We ran r2SCAN+SOC on hole transport in F₆GaSc (space group Fm3̄m, No. 225) and found that its thermoelectric power at 900 K and a carrier density of 1e+18 cm⁻³ is 897 μV K⁻¹, its thermoelectric power at 900 K and a carrier density of 1e+19 cm⁻³ is 699 μV K⁻¹, its thermoelectric power at 900 K and a carrier density of 1e+20 cm⁻³ is 501 μV K⁻¹ and its thermoelectric power at 900 K and a carrier density of 1e+21 cm⁻³ is 302 μV K⁻¹.

When holes in AuInSnS3 (space group Cmcm) is calculated with r2SCAN+SOC (remark: The undoped crystal's own electrons and holes change the coefficient by 10 μV/K or more up to 10¹⁸ per cm³ at 900 K, and the second set's often at heavier doping and lower temperature too. Those values hang on the gap, and on giving electrons and holes the same relaxation time. r2SCAN usually makes a gap too narrow. HSE06 gives these bands a gap of 1.26 eV), the thermoelectric power at 900 K and a carrier density of 1e+18 cm⁻³ is 407 μV K⁻¹, the thermoelectric power at 900 K and a carrier density of 1e+19 cm⁻³ is 416 μV K⁻¹, the thermoelectric power at 900 K and a carrier density of 1e+20 cm⁻³ is 229 μV K⁻¹ and the thermoelectric power at 900 K and a carrier density of 1e+21 cm⁻³ is 96 μV K⁻¹.

When n-type carriers in Ag₂CuSbSe₄ (space group I4̄2m, No. 121) is calculated with r2SCAN+SOC (remark: The undoped crystal's own electrons and holes change the coefficient by 10 μV/K or more up to 10²⁰ per cm³ at 300 K, up to 10²⁰ at 600 K and up to 10²¹ at 900 K, and the second set's often at heavier doping and lower temperature too. Those values, of which some even have their sign reversed, hang on the overlap, and on giving electrons and holes the same relaxation time. r2SCAN can close a real gap), the thermoelectric power at 900 K and a carrier density of 1e+18 cm⁻³ is 12 μV K⁻¹, the thermoelectric power at 900 K and a carrier density of 1e+19 cm⁻³ is 11 μV K⁻¹, the thermoelectric power at 900 K and a carrier density of 1e+20 cm⁻³ is -1 μV K⁻¹ and the thermoelectric power at 900 K and a carrier density of 1e+21 cm⁻³ is -68 μV K⁻¹.

When electrons in chalcopyrite CdSiAs2 (space group I-42d) is calculated with r2SCAN+SOC, the thermoelectric power at 900 K and a carrier density of 1e+18 cm⁻³ is -373 μV K⁻¹, the thermoelectric power at 900 K and a carrier density of 1e+19 cm⁻³ is -216 μV K⁻¹ and the thermoelectric power at 900 K and a carrier density of 1e+20 cm⁻³ is -180 μV K⁻¹.

We ran HSE06+SOC on electrons in Sr4ZnRe2O12 (space group R-3m) and found that its thermoelectric power at 900 K and a carrier density of 1e+18 cm⁻³ is -814 μV K⁻¹, its thermoelectric power at 900 K and a carrier density of 1e+19 cm⁻³ is -616 μV K⁻¹, its thermoelectric power at 900 K and a carrier density of 1e+20 cm⁻³ is -417 μV K⁻¹ and its thermoelectric power at 900 K and a carrier density of 1e+21 cm⁻³ is -218 μV K⁻¹.

We ran r2SCAN+SOC on n-type carriers in BiO₆Y₃ (space group R3̄, No. 148) (remark: The electrons are so heavy that they may hop rather than move in bands, which the calculation assumes) and found that its thermoelectric power at 900 K and a carrier density of 1e+18 cm⁻³ is -756 μV K⁻¹, its thermoelectric power at 900 K and a carrier density of 1e+19 cm⁻³ is -558 μV K⁻¹, its thermoelectric power at 900 K and a carrier density of 1e+20 cm⁻³ is -358 μV K⁻¹ and its thermoelectric power at 900 K and a carrier density of 1e+21 cm⁻³ is -149 μV K⁻¹.

We ran HSE06+SOC on electrons in MgTeO3 (space group Pnma) and found that its thermoelectric power at 900 K and a carrier density of 1e+18 cm⁻³ is -775 μV K⁻¹, its thermoelectric power at 900 K and a carrier density of 1e+19 cm⁻³ is -576 μV K⁻¹, its thermoelectric power at 900 K and a carrier density of 1e+20 cm⁻³ is -378 μV K⁻¹ and its thermoelectric power at 900 K and a carrier density of 1e+21 cm⁻³ is -182 μV K⁻¹.

When n-type carriers in BiO₁₁Sr₂V₃ (space group P1̄, No. 2) is calculated with HSE06+SOC (remark: The electrons are so heavy that they may hop rather than move in bands, which the calculation assumes), the thermoelectric power at 900 K and a carrier density of 1e+18 cm⁻³ is -781 μV K⁻¹, the thermoelectric power at 900 K and a carrier density of 1e+19 cm⁻³ is -583 μV K⁻¹, the thermoelectric power at 900 K and a carrier density of 1e+20 cm⁻³ is -384 μV K⁻¹ and the thermoelectric power at 900 K and a carrier density of 1e+21 cm⁻³ is -178 μV K⁻¹.

We ran HSE06+SOC on n-type carriers in CaO₇Si₂Ti (space group C2, No. 5) (remark: The electrons are so heavy that they may hop rather than move in bands, which the calculation assumes) and found that its thermoelectric power at 900 K and a carrier density of 1e+18 cm⁻³ is -903 μV K⁻¹, its thermoelectric power at 900 K and a carrier density of 1e+19 cm⁻³ is -704 μV K⁻¹, its thermoelectric power at 900 K and a carrier density of 1e+20 cm⁻³ is -506 μV K⁻¹ and its thermoelectric power at 900 K and a carrier density of 1e+21 cm⁻³ is -310 μV K⁻¹.

We ran r2SCAN+SOC on hole transport in BiLa₃O₇ (space group Cmcm, No. 63) and found that its thermoelectric power at 900 K and a carrier density of 1e+18 cm⁻³ is 771 μV K⁻¹, its thermoelectric power at 900 K and a carrier density of 1e+19 cm⁻³ is 573 μV K⁻¹, its thermoelectric power at 900 K and a carrier density of 1e+20 cm⁻³ is 375 μV K⁻¹ and its thermoelectric power at 900 K and a carrier density of 1e+21 cm⁻³ is 182 μV K⁻¹.

When electrons in Cu2Al2TeS3 (space group C2) is calculated with HSE06+SOC, the thermoelectric power at 900 K and a carrier density of 1e+18 cm⁻³ is -491 μV K⁻¹, the thermoelectric power at 900 K and a carrier density of 1e+19 cm⁻³ is -298 μV K⁻¹ and the thermoelectric power at 900 K and a carrier density of 1e+20 cm⁻³ is -143 μV K⁻¹.

When n-type carriers in AlGa₂Te₃ (space group C2/m, No. 12) is calculated with HSE06+SOC, the thermoelectric power at 900 K and a carrier density of 1e+18 cm⁻³ is -708 μV K⁻¹, the thermoelectric power at 900 K and a carrier density of 1e+19 cm⁻³ is -510 μV K⁻¹, the thermoelectric power at 900 K and a carrier density of 1e+20 cm⁻³ is -317 μV K⁻¹ and the thermoelectric power at 900 K and a carrier density of 1e+21 cm⁻³ is -149 μV K⁻¹.

When n-type carriers in dysprosium antimonide (DySb) (space group Fm3̄m, No. 225) is calculated with HSE06, the thermoelectric power at 900 K and a carrier density of 1e+18 cm⁻³ is -12 μV K⁻¹, the thermoelectric power at 900 K and a carrier density of 1e+19 cm⁻³ is -12 μV K⁻¹, the thermoelectric power at 900 K and a carrier density of 1e+20 cm⁻³ is -14 μV K⁻¹ and the thermoelectric power at 900 K and a carrier density of 1e+21 cm⁻³ is -24 μV K⁻¹.

We ran r2SCAN+SOC on hole transport in alpha-boron (space group R3̄m, No. 166) and found that its thermoelectric power at 900 K and a carrier density of 1e+18 cm⁻³ is 542 μV K⁻¹, its thermoelectric power at 900 K and a carrier density of 1e+19 cm⁻³ is 346 μV K⁻¹ and its thermoelectric power at 900 K and a carrier density of 1e+20 cm⁻³ is 168 μV K⁻¹.

We ran HSE06+SOC on electrons in Ca4PtO6 (space group R-3c) and found that its thermoelectric power at 900 K and a carrier density of 1e+18 cm⁻³ is -835 μV K⁻¹, its thermoelectric power at 900 K and a carrier density of 1e+19 cm⁻³ is -637 μV K⁻¹, its thermoelectric power at 900 K and a carrier density of 1e+20 cm⁻³ is -439 μV K⁻¹ and its thermoelectric power at 900 K and a carrier density of 1e+21 cm⁻³ is -241 μV K⁻¹.

We ran HSE06+SOC on electrons in C4H8BNaO4 (space group C2/c) and found that its thermoelectric power at 900 K and a carrier density of 1e+18 cm⁻³ is -700 μV K⁻¹, its thermoelectric power at 900 K and a carrier density of 1e+19 cm⁻³ is -501 μV K⁻¹, its thermoelectric power at 900 K and a carrier density of 1e+20 cm⁻³ is -304 μV K⁻¹ and its thermoelectric power at 900 K and a carrier density of 1e+21 cm⁻³ is -120 μV K⁻¹.

We ran HSE06+SOC on n-type carriers in CdGaPS (space group R3m, No. 160) and found that its thermoelectric power at 900 K and a carrier density of 1e+18 cm⁻³ is -390 μV K⁻¹, its thermoelectric power at 900 K and a carrier density of 1e+19 cm⁻³ is -205 μV K⁻¹ and its thermoelectric power at 900 K and a carrier density of 1e+20 cm⁻³ is -98 μV K⁻¹.

We ran r2SCAN+SOC on electrons in Au2SnS3 (space group Cmc21) and found that its thermoelectric power at 900 K and a carrier density of 1e+18 cm⁻³ is -685 μV K⁻¹, its thermoelectric power at 900 K and a carrier density of 1e+19 cm⁻³ is -489 μV K⁻¹, its thermoelectric power at 900 K and a carrier density of 1e+20 cm⁻³ is -293 μV K⁻¹ and its thermoelectric power at 900 K and a carrier density of 1e+21 cm⁻³ is -112 μV K⁻¹.

When hole transport in CdCu₂S₄Si (space group Pmn2₁, No. 31) is calculated with r2SCAN+SOC, the thermoelectric power at 900 K and a carrier density of 1e+18 cm⁻³ is 758 μV K⁻¹, the thermoelectric power at 900 K and a carrier density of 1e+19 cm⁻³ is 561 μV K⁻¹, the thermoelectric power at 900 K and a carrier density of 1e+20 cm⁻³ is 366 μV K⁻¹ and the thermoelectric power at 900 K and a carrier density of 1e+21 cm⁻³ is 188 μV K⁻¹.

When n-type carriers in Pd₄Sb₄TiZr₂ (space group I4̄2m, No. 121) is calculated with r2SCAN+SOC (remark: The undoped crystal's own electrons and holes change the coefficient by 10 μV/K or more up to 10¹⁸ per cm³ at 600 K and up to 10¹⁹ at 900 K, and the second set's often at heavier doping and lower temperature too. Those values hang on the gap, and on giving electrons and holes the same relaxation time. HSE06 gives these bands a gap of 0.79 eV), the thermoelectric power at 900 K and a carrier density of 1e+18 cm⁻³ is -2 μV K⁻¹, the thermoelectric power at 900 K and a carrier density of 1e+19 cm⁻³ is -310 μV K⁻¹, the thermoelectric power at 900 K and a carrier density of 1e+20 cm⁻³ is -352 μV K⁻¹ and the thermoelectric power at 900 K and a carrier density of 1e+21 cm⁻³ is -172 μV K⁻¹.

When electrons in Hf(CN2)2 (space group Pbcn) is calculated with r2SCAN+SOC, the thermoelectric power at 900 K and a carrier density of 1e+18 cm⁻³ is -745 μV K⁻¹, the thermoelectric power at 900 K and a carrier density of 1e+19 cm⁻³ is -547 μV K⁻¹, the thermoelectric power at 900 K and a carrier density of 1e+20 cm⁻³ is -352 μV K⁻¹ and the thermoelectric power at 900 K and a carrier density of 1e+21 cm⁻³ is -171 μV K⁻¹.

We ran HSE06+SOC on hole transport in BCaNPd (space group P4/nmm, No. 129) and found that its thermoelectric power at 900 K and a carrier density of 1e+18 cm⁻³ is -21 μV K⁻¹, its thermoelectric power at 900 K and a carrier density of 1e+19 cm⁻³ is -16 μV K⁻¹, its thermoelectric power at 900 K and a carrier density of 1e+20 cm⁻³ is 37 μV K⁻¹ and its thermoelectric power at 900 K and a carrier density of 1e+21 cm⁻³ is 104 μV K⁻¹.

We ran r2SCAN+SOC on electrons in Bi2GeO5 (space group Cmc21) and found that its thermoelectric power at 900 K and a carrier density of 1e+18 cm⁻³ is -591 μV K⁻¹, its thermoelectric power at 900 K and a carrier density of 1e+19 cm⁻³ is -394 μV K⁻¹, its thermoelectric power at 900 K and a carrier density of 1e+20 cm⁻³ is -204 μV K⁻¹ and its thermoelectric power at 900 K and a carrier density of 1e+21 cm⁻³ is -46 μV K⁻¹.

When holes in Rh6Sn5B2 (space group P-62m) is calculated with r2SCAN+SOC (remark: The undoped crystal's own electrons and holes change the coefficient by 10 μV/K or more up to 10²¹ per cm³ at 300 K, up to 10²¹ at 600 K and up to 10²¹ at 900 K, and the second set's often at heavier doping and lower temperature too. Those values hang on the overlap, and on giving electrons and holes the same relaxation time. r2SCAN can close a real gap. HSE06 gives these bands no gap), the thermoelectric power at 900 K and a carrier density of 1e+18 cm⁻³ is 1 μV K⁻¹, the thermoelectric power at 900 K and a carrier density of 1e+19 cm⁻³ is 1 μV K⁻¹, the thermoelectric power at 900 K and a carrier density of 1e+20 cm⁻³ is 1 μV K⁻¹ and the thermoelectric power at 900 K and a carrier density of 1e+21 cm⁻³ is 4 μV K⁻¹.

We ran r2SCAN+SOC on n-type carriers in Co₂Sb₂ScTa (space group Pmn2₁, No. 31) (remark: The undoped crystal's own electrons and holes change the coefficient by 10 μV/K or more up to 10¹⁹ per cm³ at 900 K, and the second set's often at heavier doping and lower temperature too. Those values hang on the gap, and on giving electrons and holes the same relaxation time. HSE06 gives these bands a gap of 1.21 eV) and found that its thermoelectric power at 900 K and a carrier density of 1e+18 cm⁻³ is -347 μV K⁻¹, its thermoelectric power at 900 K and a carrier density of 1e+19 cm⁻³ is -565 μV K⁻¹, its thermoelectric power at 900 K and a carrier density of 1e+20 cm⁻³ is -386 μV K⁻¹ and its thermoelectric power at 900 K and a carrier density of 1e+21 cm⁻³ is -194 μV K⁻¹.

When n-type carriers in AsCu₃S₃Se (space group Cm, No. 8) is calculated with r2SCAN+SOC (remark: The undoped crystal's own electrons and holes change the coefficient by 10 μV/K or more up to 10²⁰ per cm³ at 300 K, up to 10²⁰ at 600 K and up to 10²¹ at 900 K, and the second set's often at heavier doping and lower temperature too. Those values, of which some even have their sign reversed, hang on the overlap, and on giving electrons and holes the same relaxation time. r2SCAN can close a real gap. HSE06 gives these bands a gap of 0.39 eV), the thermoelectric power at 900 K and a carrier density of 1e+18 cm⁻³ is 50 μV K⁻¹, the thermoelectric power at 900 K and a carrier density of 1e+19 cm⁻³ is 49 μV K⁻¹, the thermoelectric power at 900 K and a carrier density of 1e+20 cm⁻³ is 34 μV K⁻¹ and the thermoelectric power at 900 K and a carrier density of 1e+21 cm⁻³ is -61 μV K⁻¹.

We ran HSE06+SOC on hole transport in K₃O₁₀S₂V (space group P2₁, No. 4) (remark: The holes are so heavy that they may hop rather than move in bands, which the calculation assumes) and found that its thermoelectric power at 900 K and a carrier density of 1e+18 cm⁻³ is 871 μV K⁻¹, its thermoelectric power at 900 K and a carrier density of 1e+19 cm⁻³ is 673 μV K⁻¹, its thermoelectric power at 900 K and a carrier density of 1e+20 cm⁻³ is 474 μV K⁻¹ and its thermoelectric power at 900 K and a carrier density of 1e+21 cm⁻³ is 279 μV K⁻¹.

We ran HSE06+SOC on n-type carriers in Rb₂Mg(H₂P₂O₇)₂·2H₂O (space group P1̄, No. 2) and found that its thermoelectric power at 900 K and a carrier density of 1e+18 cm⁻³ is -550 μV K⁻¹, its thermoelectric power at 900 K and a carrier density of 1e+19 cm⁻³ is -353 μV K⁻¹ and its thermoelectric power at 900 K and a carrier density of 1e+20 cm⁻³ is -168 μV K⁻¹.

We ran r2SCAN+SOC on hole transport in In₂P₂Sr (space group P6₃/mmc, No. 194) (remark: The undoped crystal's own electrons and holes change the coefficient by 10 μV/K or more up to 10¹⁸ per cm³ at 900 K, and the second set's often at heavier doping and lower temperature too. Those values hang on the gap, and on giving electrons and holes the same relaxation time. r2SCAN usually makes a gap too narrow. HSE06 gives these bands a gap of 1.03 eV) and found that its thermoelectric power at 900 K and a carrier density of 1e+18 cm⁻³ is 453 μV K⁻¹, its thermoelectric power at 900 K and a carrier density of 1e+19 cm⁻³ is 286 μV K⁻¹ and its thermoelectric power at 900 K and a carrier density of 1e+20 cm⁻³ is 117 μV K⁻¹.

When hole transport in tetragonal strontium magnesium tungstate is calculated with r2SCAN+SOC, the thermoelectric power at 900 K and a carrier density of 1e+18 cm⁻³ is 851 μV K⁻¹, the thermoelectric power at 900 K and a carrier density of 1e+19 cm⁻³ is 653 μV K⁻¹, the thermoelectric power at 900 K and a carrier density of 1e+20 cm⁻³ is 454 μV K⁻¹ and the thermoelectric power at 900 K and a carrier density of 1e+21 cm⁻³ is 257 μV K⁻¹.

When hole transport in CdHg₂S₃ (space group Cmc2₁, No. 36) is calculated with HSE06+SOC, the thermoelectric power at 900 K and a carrier density of 1e+18 cm⁻³ is 677 μV K⁻¹, the thermoelectric power at 900 K and a carrier density of 1e+19 cm⁻³ is 510 μV K⁻¹, the thermoelectric power at 900 K and a carrier density of 1e+20 cm⁻³ is 315 μV K⁻¹ and the thermoelectric power at 900 K and a carrier density of 1e+21 cm⁻³ is 139 μV K⁻¹.

We ran HSE06+SOC on electrons in AlF3 (space group P4/mbm) and found that its thermoelectric power at 900 K and a carrier density of 1e+18 cm⁻³ is -562 μV K⁻¹, its thermoelectric power at 900 K and a carrier density of 1e+19 cm⁻³ is -365 μV K⁻¹ and its thermoelectric power at 900 K and a carrier density of 1e+20 cm⁻³ is -180 μV K⁻¹.